Relaxed structures from a DFT study of CH2CCH adsorbed on Hf/N-terminated HfN(100)

They can include metastable forms and reference structures, such as a clean host or a free molecule. Learned potentials proposed many of the starting structures, and made any amorphous part.

A slab (C3H3Hf40N40), relaxed in rev-vdW-DF2 with the first 40 atoms held:
86
Lattice="10.1277 0 0 0 10.1277 0 0 0 22.5" pbc="T T F"
N 0.01 0 6
Hf 5.074 0 6
N 3.048 1.013 6
Hf 8.112 1.013 6
Hf 1.023 2.026 6
N 6.087 2.026 6
Hf 4.061 3.038 6
N 9.125 3.038 6
N 2.035 4.051 6
Hf 7.099 4.051 6
Hf 0.01 5.064 6
N 5.074 5.064 6
Hf 3.048 6.077 6
N 8.112 6.077 6
N 1.023 7.089 6
Hf 6.087 7.089 6
N 4.061 8.102 6
Hf 9.125 8.102 6
Hf 2.035 9.115 6
N 7.099 9.115 6
Hf 0.01 0 8.265
N 5.074 0 8.265
Hf 3.048 1.013 8.265
N 8.112 1.013 8.265
N 1.023 2.026 8.265
Hf 6.087 2.026 8.265
N 4.061 3.038 8.265
Hf 9.125 3.038 8.265
Hf 2.035 4.051 8.265
N 7.099 4.051 8.265
N 0.01 5.064 8.265
Hf 5.074 5.064 8.265
N 3.048 6.077 8.265
Hf 8.112 6.077 8.265
Hf 1.023 7.089 8.265
N 6.087 7.089 8.265
Hf 4.061 8.102 8.265
N 9.125 8.102 8.265
N 2.035 9.115 8.265
Hf 7.099 9.115 8.265
Hf 5.078 0.003 10.527
Hf 8.118 1.011 10.527
Hf 1.034 2.043 10.533
Hf 4.051 3.065 10.53
Hf 7.085 4.061 10.534
Hf 0.028 5.053 10.534
Hf 3.054 6.05 10.53
Hf 6.079 7.077 10.535
Hf 9.12 8.101 10.529
Hf 2.032 9.114 10.527
N 0.015 0.005 10.554
N 3.053 1.018 10.56
N 6.082 2.031 10.558
N 9.123 3.042 10.559
N 2.034 4.051 10.563
N 5.076 5.065 10.563
N 8.116 6.072 10.559
N 1.028 7.085 10.56
N 4.056 8.097 10.559
N 7.096 9.111 10.554
Hf 3.048 1.012 12.711
Hf 6.092 2.019 12.706
Hf 9.126 3.035 12.711
Hf 8.11 6.078 12.71
Hf 1.022 7.092 12.712
Hf 4.063 8.111 12.707
Hf 7.101 9.117 12.71
Hf 0.01 10.125 12.709
N 1.02 2.018 12.842
N 4.074 3.016 12.784
N 7.103 4.045 12.844
N 0.002 5.068 12.842
Hf 5.059 5.06 12.828
N 3.046 6.104 12.785
N 6.084 7.096 12.845
N 5.075 0.004 12.851
N 8.116 1.012 12.852
Hf 2.037 4.052 12.87
N 9.122 8.1 12.852
N 2.035 9.114 12.85
C 2.347 4.155 15.22
C 3.548 4.556 15.393
C 4.841 4.987 15.354
H 5.632 4.279 15.629
H 5.047 6.03 15.625
H 1.628 3.916 16.005

A slab (C3H3Hf40N40), relaxed in rev-vdW-DF2 with the first 40 atoms held:
86
Lattice="10.1277 0 0 0 10.1277 0 0 0 22.5" pbc="T T F"
N 0.01 0 6
Hf 5.074 0 6
N 3.048 1.013 6
Hf 8.112 1.013 6
Hf 1.023 2.026 6
N 6.087 2.026 6
Hf 4.061 3.038 6
N 9.125 3.038 6
N 2.035 4.051 6
Hf 7.099 4.051 6
Hf 0.01 5.064 6
N 5.074 5.064 6
Hf 3.048 6.077 6
N 8.112 6.077 6
N 1.023 7.089 6
Hf 6.087 7.089 6
N 4.061 8.102 6
Hf 9.125 8.102 6
Hf 2.035 9.115 6
N 7.099 9.115 6
Hf 0.01 0 8.265
N 5.074 0 8.265
Hf 3.048 1.013 8.265
N 8.112 1.013 8.265
N 1.023 2.026 8.265
Hf 6.087 2.026 8.265
N 4.061 3.038 8.265
Hf 9.125 3.038 8.265
Hf 2.035 4.051 8.265
N 7.099 4.051 8.265
N 0.01 5.064 8.265
Hf 5.074 5.064 8.265
N 3.048 6.077 8.265
Hf 8.112 6.077 8.265
Hf 1.023 7.089 8.265
N 6.087 7.089 8.265
Hf 4.061 8.102 8.265
N 9.125 8.102 8.265
N 2.035 9.115 8.265
Hf 7.099 9.115 8.265
Hf 8.093 1.014 10.527
Hf 1.016 2.022 10.513
Hf 4.067 3.042 10.515
N 9.142 3.05 10.549
Hf 7.115 4.053 10.53
Hf 0.035 5.098 10.526
Hf 3.036 6.123 10.521
Hf 6.054 7.108 10.53
Hf 9.156 8.085 10.532
Hf 2.05 9.068 10.523
Hf 5.047 10.092 10.526
N 3.044 1.009 10.566
N 6.067 2.015 10.551
N 2.039 4.056 10.569
N 5.076 5.067 10.567
N 8.105 6.08 10.575
N 1.02 7.089 10.586
N 4.064 8.102 10.583
N 7.106 9.112 10.574
N 0.007 10.124 10.566
Hf 10.115 0.021 12.702
Hf 3.049 1.026 12.703
Hf 6.101 2.039 12.7
Hf 9.107 3.027 12.698
Hf 2.029 4.037 12.704
Hf 5.092 5.049 12.707
N 3.072 5.984 12.738
Hf 8.14 6.069 12.716
Hf 7.075 9.124 12.715
N 1.996 9.211 12.742
N 1.02 2.027 12.84
N 4.062 3.039 12.841
N 0.023 5.066 12.806
N 6.094 7.085 12.802
N 9.128 8.105 12.816
N 5.06 10.126 12.812
N 8.098 1.004 12.864
N 7.11 4.065 12.865
Hf 1.127 7.117 13.057
Hf 3.981 8.072 13.127
C 2.607 7.614 14.948
C 1.269 7.186 15.33
C 3.861 7.911 15.283
H 0.631 8.016 15.683
H 1.221 6.361 16.055
H 4.249 7.977 16.308
